Relaxed structures from a DFT study of P at the coincidence interface of Ir(111) with two sheets of graphene

They can include metastable forms and reference structures, such as a clean host or a free molecule. Learned potentials proposed many of the starting structures, and made any amorphous part.

A periodic cell (Ir107P), relaxed in r2SCAN+rVV10:
108
Lattice="11.4992 0 0 0 11.4992 0 0 0 11.4992" pbc="T T T"
P 7.661 0.385 0.03
Ir 1.916 1.914 0.012
Ir 5.746 1.912 0.01
Ir 9.585 1.909 0.011
Ir 0.014 3.847 0.012
Ir 3.819 3.848 0.011
Ir 7.666 3.841 0.012
Ir 5.749 5.748 0.012
Ir 9.582 5.747 0.012
Ir 1.915 5.766 0.012
Ir 0.003 7.662 0.012
Ir 3.829 7.662 0.011
Ir 7.666 7.68 0.01
Ir 1.916 9.583 0.011
Ir 5.753 9.572 0.01
Ir 9.578 9.572 0.012
Ir 3.844 11.489 0.012
Ir 11.487 11.488 0.01
Ir 1.916 -0.001 1.928
Ir 3.835 1.918 1.925
Ir 7.666 1.913 1.932
Ir 11.497 1.918 1.926
Ir 1.917 3.829 1.93
Ir 5.745 3.837 1.932
Ir 9.586 3.836 1.932
Ir 0.001 5.748 1.932
Ir 3.833 5.748 1.932
Ir 7.666 5.748 1.928
Ir 1.916 7.667 1.934
Ir 5.747 7.666 1.93
Ir 9.585 7.664 1.931
Ir 3.834 9.581 1.931
Ir 7.667 9.571 1.923
Ir 11.498 9.582 1.931
Ir 5.763 11.479 1.914
Ir 9.572 11.479 1.917
Ir 0.003 0.001 3.849
Ir 3.83 0.001 3.848
Ir 1.916 1.918 3.841
Ir 5.751 1.919 3.843
Ir 9.58 1.918 3.843
Ir -0.001 3.831 3.844
Ir 3.833 3.832 3.844
Ir 1.915 5.748 3.846
Ir 5.745 5.748 3.845
Ir 9.586 5.747 3.846
Ir 0 7.667 3.845
Ir 3.833 7.666 3.845
Ir 7.666 7.662 3.849
Ir 1.917 9.58 3.846
Ir 5.747 9.582 3.843
Ir 9.585 9.582 3.843
Ir 7.665 11.488 3.833
Ir 7.666 3.849 3.861
Ir 1.916 0.004 5.762
Ir 5.75 -0.001 5.761
Ir 9.582 -0.001 5.761
Ir 3.836 1.918 5.761
Ir 7.667 1.914 5.762
Ir 11.495 1.918 5.762
Ir 1.916 3.832 5.761
Ir 5.747 3.829 5.761
Ir 9.584 3.829 5.761
Ir 0.001 5.747 5.76
Ir 3.832 5.748 5.762
Ir 7.665 5.765 5.763
Ir 1.917 7.664 5.761
Ir 5.743 7.667 5.762
Ir 9.588 7.666 5.761
Ir 0.001 9.579 5.761
Ir 3.832 9.58 5.76
Ir 7.665 9.584 5.761
Ir 0.003 0 7.674
Ir 3.829 0 7.673
Ir 1.916 1.918 7.68
Ir 5.752 1.917 7.68
Ir 9.58 1.917 7.681
Ir -0.001 3.832 7.678
Ir 3.833 3.831 7.678
Ir 7.666 3.846 7.665
Ir 1.917 5.748 7.676
Ir 5.745 5.747 7.676
Ir 9.587 5.747 7.677
Ir 0 7.665 7.677
Ir 3.833 7.668 7.677
Ir 7.666 7.663 7.674
Ir 1.916 9.579 7.676
Ir 5.747 9.582 7.679
Ir 9.586 9.58 7.679
Ir 7.666 11.489 7.69
Ir 1.916 -0.001 9.595
Ir 3.834 1.917 9.597
Ir 7.666 1.908 9.594
Ir 11.497 1.918 9.596
Ir 1.917 3.829 9.593
Ir 5.745 3.837 9.59
Ir 9.586 3.836 9.591
Ir 0 5.747 9.591
Ir 3.832 5.747 9.59
Ir 7.665 5.747 9.594
Ir 1.917 7.667 9.588
Ir 5.748 7.665 9.592
Ir 9.585 7.665 9.593
Ir 3.834 9.581 9.591
Ir 7.667 9.573 9.598
Ir 11.498 9.581 9.592
Ir 5.759 11.479 9.604
Ir 9.573 11.478 9.603

A periodic cell (Ir108P), relaxed in r2SCAN+rVV10:
109
Lattice="11.4992 0 0 0 11.4992 0 0 0 11.4992" pbc="T T T"
Ir 7.664 7.668 0
P 1.915 1.918 1.916
Ir 4.086 1.917 1.916
Ir 7.664 1.918 1.916
Ir 11.242 1.918 1.916
Ir 5.777 3.871 1.916
Ir 9.553 3.871 1.916
Ir 1.915 4.09 1.917
Ir 3.869 5.78 1.917
Ir 7.664 5.755 1.916
Ir 11.459 5.779 1.917
Ir 1.914 7.667 1.916
Ir 5.751 7.667 1.916
Ir 9.577 7.667 1.917
Ir 3.868 9.555 1.916
Ir 7.664 9.58 1.916
Ir 11.46 9.555 1.916
Ir 1.914 11.246 1.915
Ir 5.776 11.463 1.916
Ir 9.552 11.463 1.917
Ir 7.664 3.842 3.842
Ir 3.847 3.85 3.848
Ir 11.481 3.85 3.849
Ir 5.756 5.759 3.836
Ir 9.572 5.759 3.837
Ir 3.839 7.667 3.841
Ir 7.664 7.667 3.832
Ir 11.49 7.667 3.841
Ir 5.756 9.575 3.837
Ir 9.572 9.575 3.836
Ir 3.845 11.484 3.849
Ir 7.664 11.493 3.841
Ir 11.481 11.484 3.849
Ir 5.777 1.917 3.87
Ir 9.552 1.918 3.87
Ir 1.915 5.779 3.871
Ir 1.914 9.555 3.87
Ir 1.916 1.918 4.087
Ir 3.868 1.917 5.779
Ir 7.664 1.917 5.753
Ir 11.461 1.917 5.778
Ir 5.757 3.837 5.758
Ir 9.572 3.838 5.758
Ir 1.915 3.872 5.778
Ir 3.835 5.759 5.758
Ir 7.664 5.753 5.751
Ir 11.492 5.76 5.759
Ir 1.914 7.667 5.753
Ir 5.75 7.667 5.751
Ir 9.578 7.668 5.752
Ir 3.835 9.575 5.759
Ir 7.664 9.581 5.751
Ir 11.493 9.575 5.758
Ir 1.914 11.464 5.778
Ir 5.755 11.497 5.758
Ir 9.572 11.496 5.758
Ir 7.664 0.001 7.665
Ir 1.914 1.918 7.667
Ir 5.751 1.918 7.666
Ir 9.577 1.917 7.666
Ir 3.84 3.842 7.666
Ir 7.664 3.834 7.666
Ir 11.489 3.841 7.666
Ir 1.915 5.754 7.665
Ir 5.749 5.753 7.666
Ir 9.579 5.753 7.666
Ir 3.831 7.666 7.666
Ir 7.664 7.667 7.666
Ir 11.497 7.669 7.666
Ir 1.914 9.58 7.666
Ir 5.749 9.582 7.665
Ir 9.579 9.582 7.665
Ir 3.839 11.493 7.666
Ir 11.489 11.493 7.666
Ir 3.868 1.918 9.554
Ir 7.664 1.918 9.578
Ir 11.46 1.918 9.553
Ir 5.756 3.839 9.574
Ir 9.573 3.837 9.574
Ir 1.915 3.871 9.554
Ir 3.835 5.76 9.573
Ir 7.664 5.753 9.58
Ir 11.493 5.759 9.573
Ir 1.915 7.667 9.579
Ir 5.75 7.667 9.579
Ir 9.578 7.668 9.58
Ir 3.836 9.574 9.573
Ir 7.664 9.582 9.581
Ir 11.494 9.576 9.574
Ir 1.915 11.463 9.554
Ir 5.756 11.496 9.573
Ir 9.572 11.497 9.573
Ir 1.914 1.918 11.244
Ir 5.776 1.917 11.461
Ir 9.551 1.918 11.462
Ir 7.664 3.842 11.49
Ir 3.847 3.85 11.483
Ir 11.483 3.85 11.483
Ir 1.915 5.779 11.462
Ir 5.756 5.76 11.495
Ir 9.572 5.759 11.495
Ir 3.839 7.667 11.491
Ir 11.489 7.667 11.49
Ir 1.914 9.555 11.461
Ir 5.756 9.576 11.495
Ir 9.572 9.576 11.495
Ir 3.847 11.484 11.482
Ir 7.664 11.492 11.49
Ir 11.481 11.484 11.483

A periodic cell (C64Ir78P), relaxed in r2SCAN+rVV10 with the first 45 atoms held:
143
Lattice="9.4881 2.3477 0 -6.7772 7.0431 0 0 0 21.2201" pbc="T T T"
C 3.05 2.923 15.639
C 5.421 3.511 15.639
C 4.066 3.901 15.63
C 3.727 5.27 15.639
C 1.017 0.967 15.684
C 3.389 1.554 15.655
C 5.76 2.142 15.655
C 0.678 2.336 15.676
C -0.678 2.728 15.681
C 8.132 2.728 15.684
C 1.695 3.314 15.655
C -1.017 4.097 15.677
C 7.792 4.097 15.676
C -2.373 4.488 15.678
C 6.437 4.489 15.655
C 1.356 4.683 15.658
C 0 5.075 15.678
C 2.372 5.661 15.655
C -2.712 5.858 15.677
C 6.098 5.858 15.658
C -4.067 6.249 15.681
C 4.743 6.248 15.655
C -0.339 6.445 15.677
C -1.695 6.837 15.678
C 2.033 7.031 15.676
C 0.677 7.423 15.681
C -4.405 7.619 15.676
C 4.404 7.618 15.676
C 3.049 8.009 15.684
C -2.033 8.207 15.658
C 0.338 8.793 15.676
C 2.71 9.379 15.696
Ir -1.356 2.334 19.129
Ir 1.353 2.339 19.13
Ir 4.063 2.337 19.133
Ir 6.775 2.333 19.13
Ir -2.71 4.682 19.129
Ir 0 4.686 19.129
Ir 2.712 4.686 19.133
Ir 5.422 4.681 19.133
Ir -4.069 7.033 19.129
Ir -1.358 7.031 19.129
Ir 1.357 7.033 19.129
Ir 4.069 7.032 19.13
Ir 2.71 9.379 19.128
Ir 0.003 1.554 0.074
Ir 2.71 1.554 0.075
Ir 5.422 1.555 0.074
Ir -1.353 3.901 0.071
Ir 1.358 3.902 0.075
Ir 4.067 3.9 0.076
Ir 6.779 3.901 0.072
Ir -5.421 6.25 0.071
Ir -2.711 6.25 0.07
Ir 2.713 6.249 0.075
Ir 5.424 6.249 0.071
Ir 0.002 6.25 0.07
Ir 1.357 8.598 0.072
Ir 1.356 0.767 2.268
Ir -2.707 3.118 2.266
Ir 0.002 3.118 2.266
Ir 2.715 3.118 2.267
Ir 5.43 3.117 2.268
Ir 8.136 3.116 2.267
Ir -4.062 5.466 2.266
Ir -1.352 5.465 2.265
Ir 1.357 5.47 2.267
Ir 4.071 5.468 2.265
Ir -2.705 7.812 2.265
Ir 0.005 7.814 2.266
Ir 2.713 7.815 2.267
Ir -1.352 2.333 4.488
Ir 1.365 2.34 4.486
Ir 4.065 2.333 4.485
Ir 6.776 2.336 4.485
Ir -2.705 4.681 4.489
Ir 0.003 4.673 4.48
Ir 2.72 4.674 4.484
Ir 5.421 4.687 4.48
Ir -6.766 7.034 4.486
Ir -4.052 7.032 4.479
Ir -1.349 7.027 4.487
Ir 1.362 7.021 4.485
Ir 4.073 7.03 4.487
Ir 0.008 1.541 6.681
Ir 2.718 1.546 6.68
Ir 5.438 1.554 6.681
Ir -1.352 3.893 6.681
Ir 1.362 3.901 6.681
Ir 4.078 3.897 6.68
Ir 6.776 3.888 6.681
Ir -2.697 6.244 6.68
Ir 0.018 6.242 6.678
Ir 2.71 6.248 6.678
Ir 5.427 6.25 6.679
Ir -5.416 6.258 6.676
Ir 1.363 8.592 6.662
Ir 1.388 0.792 8.845
Ir 5.396 3.12 8.847
Ir 1.375 5.429 8.845
Ir -2.722 3.134 8.857
Ir 0.021 3.136 8.857
Ir 2.72 3.113 8.855
Ir 8.135 3.253 8.87
Ir -1.354 5.437 8.859
Ir 4.088 5.442 8.857
Ir -4.03 5.47 8.856
Ir -0.104 7.734 8.871
Ir 2.849 7.746 8.863
Ir -2.724 7.807 8.858
P 1.377 8.59 10.265
C 2.277 0.674 12.44
C 1.938 2.043 12.422
C 0.583 2.434 12.445
C 4.31 2.63 12.428
C 2.955 3.021 12.39
C -2.127 3.214 12.416
C 5.326 3.608 12.449
C 0.244 3.804 12.41
C -1.111 4.194 12.405
C 2.616 4.391 12.408
C 1.261 4.782 12.429
C -3.824 4.978 12.403
C 4.989 4.978 12.407
C 3.632 5.369 12.423
C -1.449 5.566 12.413
C -2.806 5.957 12.405
C 6.004 5.955 12.4
C -3.145 7.325 12.416
C 4.648 1.261 12.459
C -0.431 1.458 12.54
C 7.699 4.195 12.509
C 0.923 6.149 12.52
C -0.435 6.543 12.503
C -5.515 6.74 12.518
C 3.294 6.736 12.508
C 4.31 7.717 12.477
C -0.085 0.095 12.622
C 6.678 3.219 12.554
C 1.942 7.118 12.611
C -0.778 7.913 12.558
C 7.006 1.852 12.655
C 1.601 8.499 12.654

A periodic cell (C64Ir78P), relaxed in r2SCAN+rVV10 with the first 45 atoms held:
143
Lattice="9.4881 2.3477 0 -6.7772 7.0431 0 0 0 21.2201" pbc="T T T"
C 3.05 2.923 15.639
C 5.421 3.511 15.639
C 4.066 3.901 15.63
C 3.727 5.27 15.639
C 1.017 0.967 15.684
C 3.389 1.554 15.655
C 5.76 2.142 15.655
C 0.678 2.336 15.676
C -0.678 2.728 15.681
C 8.132 2.728 15.684
C 1.695 3.314 15.655
C -1.017 4.097 15.677
C 7.792 4.097 15.676
C -2.373 4.488 15.678
C 6.437 4.489 15.655
C 1.356 4.683 15.658
C 0 5.075 15.678
C 2.372 5.661 15.655
C -2.712 5.858 15.677
C 6.098 5.858 15.658
C -4.067 6.249 15.681
C 4.743 6.248 15.655
C -0.339 6.445 15.677
C -1.695 6.837 15.678
C 2.033 7.031 15.676
C 0.677 7.423 15.681
C -4.405 7.619 15.676
C 4.404 7.618 15.676
C 3.049 8.009 15.684
C -2.033 8.207 15.658
C 0.338 8.793 15.676
C 2.71 9.379 15.696
Ir -1.356 2.334 19.129
Ir 1.353 2.339 19.13
Ir 4.063 2.337 19.133
Ir 6.775 2.333 19.13
Ir -2.71 4.682 19.129
Ir 0 4.686 19.129
Ir 2.712 4.686 19.133
Ir 5.422 4.681 19.133
Ir -4.069 7.033 19.129
Ir -1.358 7.031 19.129
Ir 1.357 7.033 19.129
Ir 4.069 7.032 19.13
Ir 2.71 9.379 19.128
Ir -0.005 1.557 0.073
Ir 2.707 1.556 0.071
Ir 5.418 1.556 0.07
Ir -1.359 3.903 0.073
Ir 1.352 3.905 0.07
Ir 4.065 3.905 0.074
Ir 6.774 3.904 0.074
Ir -5.426 6.253 0.07
Ir -2.715 6.251 0.072
Ir -0.003 6.252 0.07
Ir 2.708 6.253 0.071
Ir 5.42 6.253 0.073
Ir 1.352 8.6 0.071
Ir 1.352 0.776 2.265
Ir -2.716 3.123 2.264
Ir -0.001 3.122 2.265
Ir 2.705 3.121 2.264
Ir 5.414 3.12 2.266
Ir 8.13 3.122 2.264
Ir -4.072 5.475 2.265
Ir -1.36 5.473 2.263
Ir 1.35 5.471 2.263
Ir 4.059 5.47 2.263
Ir -2.718 7.82 2.264
Ir -0.005 7.818 2.265
Ir 2.706 7.818 2.265
Ir -1.37 2.34 4.482
Ir 1.342 2.343 4.481
Ir 4.066 2.345 4.481
Ir 6.779 2.342 4.478
Ir -2.714 4.683 4.484
Ir -0.013 4.694 4.478
Ir 2.703 4.688 4.484
Ir 5.42 4.695 4.481
Ir -4.071 7.028 4.483
Ir -1.361 7.036 4.485
Ir 1.349 7.035 4.487
Ir 4.058 7.027 4.477
Ir 2.705 9.38 4.484
Ir -0.003 1.565 6.672
Ir 2.701 1.559 6.658
Ir 5.41 1.571 6.675
Ir -1.36 3.907 6.678
Ir 1.336 3.899 6.672
Ir 4.061 3.897 6.672
Ir 6.768 3.904 6.676
Ir -5.419 6.249 6.673
Ir 2.699 6.248 6.677
Ir -2.727 6.259 6.68
Ir -0.011 6.26 6.678
Ir 5.412 6.256 6.678
Ir 1.353 8.6 6.676
Ir -0.044 3.13 8.841
Ir 5.432 3.154 8.842
Ir -4.067 5.441 8.845
Ir 1.221 0.698 8.858
Ir -2.721 3.125 8.852
Ir 8.096 3.125 8.851
Ir 2.693 3.269 8.854
Ir -1.354 5.456 8.857
Ir 1.323 5.492 8.854
Ir 4.065 5.493 8.856
Ir -2.601 7.762 8.864
Ir 0.012 7.832 8.853
Ir 2.69 7.794 8.853
P 2.68 1.567 10.255
C -1.561 1.695 12.425
C -1.9 3.065 12.406
C 6.91 3.065 12.421
C -3.256 3.457 12.399
C -0.884 4.043 12.418
C -3.595 4.826 12.449
C 5.215 4.826 12.421
C 3.86 5.218 12.435
C -1.223 5.413 12.422
C 1.149 5.999 12.403
C -0.207 6.391 12.417
C 3.521 6.588 12.422
C 2.167 6.979 12.414
C -0.547 7.761 12.447
C 1.828 8.349 12.428
C 0.471 8.74 12.422
C -0.207 1.305 12.502
C 5.554 3.457 12.45
C 0.471 3.652 12.476
C 2.845 4.241 12.513
C 1.488 4.631 12.461
C -4.95 5.217 12.473
C -2.579 5.803 12.489
C -6.645 6.977 12.503
C 0.805 2.285 12.573
C 4.54 2.481 12.565
C 3.187 2.88 12.635
C -5.29 6.583 12.567
C -2.915 7.167 12.607
C -1.9 8.151 12.555
C 2.163 1.894 12.671
C -4.273 7.553 12.68

A periodic cell (C64Ir78P), relaxed in r2SCAN+rVV10 with the first 45 atoms held:
143
Lattice="9.4881 2.3477 0 -6.7772 7.0431 0 0 0 21.2201" pbc="T T T"
C 3.05 2.923 15.639
C 5.421 3.511 15.639
C 4.066 3.901 15.63
C 3.727 5.27 15.639
C 1.017 0.967 15.684
C 3.389 1.554 15.655
C 5.76 2.142 15.655
C 0.678 2.336 15.676
C -0.678 2.728 15.681
C 8.132 2.728 15.684
C 1.695 3.314 15.655
C -1.017 4.097 15.677
C 7.792 4.097 15.676
C -2.373 4.488 15.678
C 6.437 4.489 15.655
C 1.356 4.683 15.658
C 0 5.075 15.678
C 2.372 5.661 15.655
C -2.712 5.858 15.677
C 6.098 5.858 15.658
C -4.067 6.249 15.681
C 4.743 6.248 15.655
C -0.339 6.445 15.677
C -1.695 6.837 15.678
C 2.033 7.031 15.676
C 0.677 7.423 15.681
C -4.405 7.619 15.676
C 4.404 7.618 15.676
C 3.049 8.009 15.684
C -2.033 8.207 15.658
C 0.338 8.793 15.676
C 2.71 9.379 15.696
Ir -1.356 2.334 19.129
Ir 1.353 2.339 19.13
Ir 4.063 2.337 19.133
Ir 6.775 2.333 19.13
Ir -2.71 4.682 19.129
Ir 0 4.686 19.129
Ir 2.712 4.686 19.133
Ir 5.422 4.681 19.133
Ir -4.069 7.033 19.129
Ir -1.358 7.031 19.129
Ir 1.357 7.033 19.129
Ir 4.069 7.032 19.13
Ir 2.71 9.379 19.128
Ir -0.002 1.555 0.07
Ir 2.709 1.555 0.069
Ir 5.42 1.553 0.071
Ir -1.357 3.903 0.071
Ir 1.353 3.904 0.071
Ir 4.065 3.903 0.071
Ir 6.777 3.901 0.07
Ir -0.001 6.25 0.071
Ir -5.423 6.251 0.07
Ir -2.712 6.25 0.071
Ir 2.71 6.252 0.07
Ir 5.423 6.251 0.071
Ir 1.355 8.598 0.071
Ir 1.355 0.771 2.263
Ir -2.713 3.118 2.263
Ir 0.001 3.118 2.262
Ir 2.712 3.12 2.262
Ir 5.42 3.121 2.262
Ir 8.133 3.12 2.263
Ir -4.069 5.467 2.262
Ir -1.356 5.467 2.262
Ir 1.358 5.467 2.263
Ir 4.065 5.466 2.262
Ir -2.712 7.818 2.263
Ir 0 7.817 2.262
Ir 2.71 7.815 2.263
Ir -1.347 2.338 4.475
Ir 1.356 2.333 4.48
Ir 4.067 2.328 4.478
Ir 6.778 2.336 4.481
Ir -2.707 4.689 4.479
Ir -0.008 4.684 4.479
Ir 2.704 4.686 4.477
Ir 5.427 4.688 4.478
Ir -4.069 7.022 4.476
Ir -1.353 7.025 4.479
Ir 1.349 7.037 4.476
Ir 4.065 7.031 4.481
Ir 2.711 9.378 4.485
Ir 2.723 1.546 6.666
Ir 0.007 1.552 6.674
Ir 5.412 1.553 6.669
Ir -1.355 3.898 6.675
Ir 1.361 3.909 6.668
Ir 4.065 3.9 6.654
Ir 6.776 3.914 6.666
Ir -5.426 6.242 6.675
Ir -2.713 6.249 6.676
Ir 0.002 6.249 6.675
Ir 2.699 6.239 6.667
Ir 5.426 6.238 6.668
Ir 1.352 8.601 6.674
Ir 1.35 0.745 8.849
Ir 2.592 3.04 8.847
Ir -2.692 3.143 8.839
Ir 5.548 3.056 8.847
Ir 8.156 3.129 8.847
Ir 1.322 5.469 8.839
Ir 4.058 5.606 8.846
Ir -2.7 7.784 8.84
Ir 2.689 7.829 8.848
Ir -0.02 3.116 8.851
Ir -4.059 5.483 8.852
Ir -1.356 5.465 8.851
Ir 0.01 7.798 8.851
P 4.064 3.901 10.255
C 0.003 0.007 12.442
C -0.336 1.376 12.441
C -1.014 4.114 12.414
C -1.353 5.484 12.399
C -2.709 5.876 12.413
C -0.335 6.463 12.414
C -5.419 6.659 12.44
C 1.698 8.419 12.441
C 2.374 0.594 12.47
C 4.747 1.18 12.513
C -1.692 1.767 12.47
C 7.119 1.768 12.47
C 2.035 1.962 12.531
C 0.681 2.354 12.469
C -2.03 3.136 12.454
C 6.781 3.136 12.53
C -3.386 3.528 12.51
C 0.342 3.723 12.453
C 1.358 4.702 12.511
C -3.725 4.898 12.451
C -5.081 5.289 12.467
C 1.02 6.072 12.454
C 3.392 6.66 12.528
C 2.037 7.05 12.469
C -3.047 7.246 12.454
C -0.674 7.833 12.454
C 4.409 2.543 12.648
C 2.708 4.313 12.647
C 5.091 4.902 12.645
C 3.729 5.295 12.65
C 3.048 2.936 12.653
C 5.431 3.527 12.652

A periodic cell (C64Ir78P), relaxed in r2SCAN+rVV10 with the first 45 atoms held:
143
Lattice="9.4881 2.3477 0 -6.7772 7.0431 0 0 0 21.2201" pbc="T T T"
C 3.05 2.923 15.639
C 5.421 3.511 15.639
C 4.066 3.901 15.63
C 3.727 5.27 15.639
C 1.017 0.967 15.684
C 3.389 1.554 15.655
C 5.76 2.142 15.655
C 0.678 2.336 15.676
C -0.678 2.728 15.681
C 8.132 2.728 15.684
C 1.695 3.314 15.655
C -1.017 4.097 15.677
C 7.792 4.097 15.676
C -2.373 4.488 15.678
C 6.437 4.489 15.655
C 1.356 4.683 15.658
C 0 5.075 15.678
C 2.372 5.661 15.655
C -2.712 5.858 15.677
C 6.098 5.858 15.658
C -4.067 6.249 15.681
C 4.743 6.248 15.655
C -0.339 6.445 15.677
C -1.695 6.837 15.678
C 2.033 7.031 15.676
C 0.677 7.423 15.681
C -4.405 7.619 15.676
C 4.404 7.618 15.676
C 3.049 8.009 15.684
C -2.033 8.207 15.658
C 0.338 8.793 15.676
C 2.71 9.379 15.696
Ir -1.356 2.334 19.129
Ir 1.353 2.339 19.13
Ir 4.063 2.337 19.133
Ir 6.775 2.333 19.13
Ir -2.71 4.682 19.129
Ir 0 4.686 19.129
Ir 2.712 4.686 19.133
Ir 5.422 4.681 19.133
Ir -4.069 7.033 19.129
Ir -1.358 7.031 19.129
Ir 1.357 7.033 19.129
Ir 4.069 7.032 19.13
Ir 2.71 9.379 19.128
Ir 0 1.557 0.074
Ir 2.71 1.558 0.073
Ir 5.422 1.557 0.071
Ir -1.353 3.905 0.073
Ir 1.356 3.904 0.074
Ir 4.067 3.905 0.072
Ir 6.78 3.905 0.074
Ir -5.422 6.254 0.071
Ir -2.711 6.253 0.069
Ir 0.001 6.252 0.072
Ir 2.712 6.253 0.071
Ir 5.423 6.253 0.071
Ir 1.357 8.6 0.071
Ir 1.36 0.775 2.266
Ir -2.71 3.123 2.264
Ir 0.003 3.124 2.265
Ir 2.717 3.123 2.266
Ir 5.424 3.122 2.265
Ir 8.133 3.121 2.267
Ir -4.064 5.471 2.265
Ir -1.354 5.475 2.265
Ir 1.359 5.474 2.263
Ir 4.069 5.472 2.264
Ir -2.707 7.819 2.265
Ir 0.001 7.821 2.265
Ir 2.714 7.819 2.265
Ir -1.346 2.349 4.483
Ir 1.353 2.341 4.484
Ir 4.063 2.344 4.483
Ir 6.788 2.346 4.482
Ir -2.708 4.681 4.479
Ir 0.008 4.683 4.482
Ir 2.708 4.696 4.477
Ir 5.424 4.69 4.485
Ir -6.764 7.039 4.479
Ir -4.061 7.035 4.486
Ir -1.35 7.029 4.483
Ir 1.361 7.038 4.485
Ir 4.071 7.037 4.487
Ir 0.004 1.558 6.679
Ir 2.724 1.565 6.679
Ir 5.428 1.561 6.659
Ir -1.351 3.911 6.678
Ir 1.364 3.909 6.677
Ir 4.061 3.9 6.673
Ir 6.786 3.9 6.673
Ir -5.41 6.254 6.679
Ir -2.694 6.253 6.677
Ir -0.003 6.259 6.677
Ir 2.713 6.261 6.677
Ir 5.424 6.251 6.678
Ir 1.36 8.616 6.673
Ir 2.683 3.134 8.843
Ir 8.161 3.154 8.842
Ir -1.337 5.444 8.845
Ir 1.338 0.779 8.857
Ir -2.691 3.149 8.854
Ir 0.007 3.128 8.853
Ir 5.421 3.273 8.855
Ir -4.066 5.449 8.857
Ir 1.375 5.459 8.855
Ir 4.053 5.495 8.852
Ir -2.82 7.747 8.865
Ir 0.132 7.762 8.861
Ir 2.744 7.832 8.854
P 5.431 1.577 10.256
C 0.967 0.818 12.418
C -0.39 1.209 12.421
C -0.729 2.578 12.406
C -2.084 2.969 12.416
C 1.644 3.165 12.435
C 0.289 3.556 12.398
C 2.66 4.143 12.449
C -2.423 4.339 12.415
C -3.778 4.731 12.409
C -0.05 4.925 12.436
C 2.322 5.513 12.42
C -4.115 6.102 12.438
C 4.694 6.098 12.407
C -5.472 6.492 12.413
C 3.338 6.49 12.407
C 2.998 7.861 12.411
C 1.983 1.796 12.465
C 8.083 2.579 12.496
C 4.014 3.754 12.527
C 6.388 4.339 12.489
C 5.032 4.731 12.472
C -1.406 5.317 12.463
C 0.966 5.904 12.458
C -3.101 7.078 12.544
C 1.644 8.251 12.487
C 3.334 1.406 12.574
C 4.345 2.389 12.643
C 6.731 2.975 12.582
C -1.745 6.682 12.581
C 0.63 7.27 12.55
C 5.712 1.995 12.675
C -0.723 7.654 12.662
